Simulation summary

Ru(0001), with a quarter layer of O in hcp hollows (2×2), C atom (bonded to 3 H and N; one of 2 alike) of intact adsorbed SiMe3(NMe2), coverage 0.99 per nm² | PBEsol ΔSCF on r2SCAN+rVV10 geometries (remark: not checked against measurements) | core-level C 1s binding-energy shift (relative to C bonded to 3 H and N in gaseous SiMe3(NMe2), after adding the adsorbate-free surface's work function): -0.71 eV
methylated amorphous SiO2 (a model of SiOCH), with 2.8 Si-CH3 and 1.4 OH per nm², inhibitor layer of acetic acid (bound by AcOH + OH* → C2H3O2* + H2O), 1.45 nm² cell | HSE06-D3(BJ)//r2SCAN+rVV10 (remark: r2SCAN+rVV10 missed its lab check on layers' densities and losses; another form might fill its gaps; one patch of a glass that a learned potential made; the slab may have a lower form) | reaction energy per added molecule (from 0 to 0.7 per nm²): 0.01 eV | reaction energy per added molecule (from 0.7 to 1.4 per nm²): 0.81 eV
WOI3 in No. 58 | rev-vdW-DF2 (remark: not checked against measurements; open d shells are described poorly without a U) | harmonic enthalpy of formation at 298 K (from solid W and O2 gas at 1 bar and I2 gas at 1 bar): -0.929 eV/atom
ZnInGaO4 in R3m, As on Ga's site, ordered model, neutral, averaged over directions | PBEsol (partly with r2SCAN force constants) + T-matrix and Boltzmann transport (remark: the same calculation in r2SCAN missed its lab check; the real, disordered material conducts heat much less well) | threshold defect concentration (lowering the lattice thermal conductivity at 300 K by 10%): 2.1e+19 cm⁻³ | threshold defect concentration (lowering the lattice thermal conductivity at 300 K by 50%): 5.4e+20 cm⁻³
gaseous In(tBu)2⁻, singlet, anion of: bis(tert-butyl)indium | ωB97X-D3(BJ) | Hirshfeld charge on the In atom: -0.04 e | Hirshfeld charge on each tert-butyl ligand: -0.48 e
gas-phase ion-pair formation e⁻ + Hf(OiPr)4 → Hf(OiPr)3⁺ + OiPr⁻ + e⁻ | PBE0-D3(BJ)//ωB97X-D3(BJ) (remark: not checked against measurements) | thermochemical threshold energy at 0 K: 9.04 eV
SF4/CoSi2(111) adsorption system, bare substrate with Si-Co-Si trilayer termination, coverage 0.91 per nm², intact | rev-vdW-DF2 (remark: not checked against measurements; at best metastable, as a reacted form is lower in r2SCAN+rVV10) | adsorption energy (negative if bound): -0.25 eV
amorphous indium gallium oxide with an atomic In:Ga ratio of 3:1, metal atom (of those within 4 Å) whose 1s level changes most at an O vacancy (charge +2) | LAK on r2SCAN geometries (remark: such values missed their lab check, which had only other elements; a learned potential made the glass; some sites include a lasting rearrangement of the glass) | size of the quadrupole coupling C_Q of ¹¹⁵In (mean over 12 sites where that is In): 229 MHz | size of the quadrupole coupling C_Q of ¹¹⁵In (lowest of 12 sites where that is In): 91 MHz | size of the quadrupole coupling C_Q of ¹¹⁵In (highest of 12 sites where that is In): 410 MHz | scatter (1σ) of the size of the quadrupole coupling C_Q of ¹¹⁵In (over 12 sites where that is In): 98 MHz | size of the quadrupole coupling C_Q of ¹¹⁵In (mean over the 7 sites where it's bonded to 5 O): 248 MHz | size of the quadrupole coupling C_Q of ¹¹⁵In (mean over the 3 sites where it's bonded to 6 O): 127 MHz
4H-SiC in No. 186, arsenic replacing carbon (As_{C}), 4H polytype, hexagonal (h) C site, charge +1, no free-carrier scattering, 1e20 defects/cm³ | HSE06 (partly with r2SCAN force constants) + T-matrix and Boltzmann transport (remark: the same calculation in r2SCAN missed its lab check on dopants that give free carriers; the defect's scattering is probably a little low) | mean phonon-defect scattering rate from the force-constant change alone (2 THz): 0.046 ns⁻¹ | mean phonon-defect scattering rate from the force-constant change alone (3 THz): 0.25 ns⁻¹ | mean phonon-defect scattering rate from the force-constant change alone (4 THz): 0.86 ns⁻¹ | mean phonon-defect scattering rate from the force-constant change alone (6 THz): 6.5 ns⁻¹ | mean phonon-defect scattering rate from the force-constant change alone (8 THz): 80 ns⁻¹ | mean phonon-defect scattering rate from the force-constant change alone (12 THz): 59 ns⁻¹
0.5 ML O(3-fold hollow)/Mo(110)-(2×1), Ga atom (bonded to 3 C, and to O of the surface) of intact adsorbed GaMe3, coverage 0.89 per nm² | r2SCAN on r2SCAN+rVV10 geometries (remark: at best metastable, as a reacted form is lower) | Bader charge of Ga (ground state): 1.36 e | Bader charge of Ga (with the core hole, counting its charge): 1.63 e | adsorbate's gain of Bader electrons with the core hole (which overstates the charge transfer): 0.43
rutile TiO2 supercell (8 formula units) with 4 Ge substituting for Ti, one quasi-random cell, stress-free, space group Cm, the ideal rutile cell's axes a ≤ b | DFT-PBEsol (remark: not checked against measurements; undoped rutile TiO2 comes out much too soft; includes local shifts around the defects) | mean polar displacement of Ti along a: 0.034 Å | mean polar displacement of Ti along b: 0.034 Å | mean polar displacement of Ti along c: 0.003 Å
bare Cu(111), reaction [C4H9S]* + MoO2Cl2 → Cl* + [C4H9S]MoO2Cl at a full inhibitor layer of butanethiol (bound by BuSH → C4H9S* + ½ H2; 6.1 per nm²), 1.48 nm² cell, gas at 10 Pa | transition-state theory on rev-vdW-DF2//r2SCAN+rVV10 (remark: not checked against measurements; a lower path may exist; from a constrained structure, not a true saddle; with estimated vibrations) | log10 of the net rate per site in s⁻¹, ignoring competing reactions (250 °C): -18.5 | log10 of the net rate per site in s⁻¹, ignoring competing reactions (400 °C): -14.4 | log10 of the net rate per site in s⁻¹, ignoring competing reactions (550 °C): -11.8